DFT results

Task: estimate the HISS result for H_i near the a-La$_{2}$O$_{3}$/a-SiO$_{2}$ interface (1.8 Å inside a-La$_{2}$O$_{3}$ from interface 2, coordinated by 1 O (q = +1) or 3 La (q = -1)) (remark: one site in one model; a metastable level in HSE06; includes a wider rearrangement of the stack; the H stays a proton, with its electrons on the stack's own atoms; not converged with the cell's size; the same calculation in HSE06 missed its lab check).
Answer: ε(+1/0) − E$_{VBM}$, a-La$_{2}$O$_{3}$ 4.58 eV

Q: What does DFT-HSE06 give for near-interfacial V_O defect with one N atom added, a-La$_{2}$O$_{3}$ on a-HfO$_{2}$ (0.5 Å into the a-HfO$_{2}$ from interface 1) (remark: one site in one model; includes a wider rearrangement of the stack; this method missed its lab check)?
A: The ε(+5/+4) − E$_{VBM}$, a-La$_{2}$O$_{3}$ is 1.26 eV, the ε(+4/+3) − E$_{VBM}$, a-La$_{2}$O$_{3}$ is 1.76 eV, the ε(+4/-1) − E$_{VBM}$, a-La$_{2}$O$_{3}$ is 1.79 eV, the ε(+3/+1) − E$_{VBM}$, a-La$_{2}$O$_{3}$ is 1.79 eV and the ε(+1/-1) − E$_{VBM}$, a-La$_{2}$O$_{3}$ is 1.80 eV.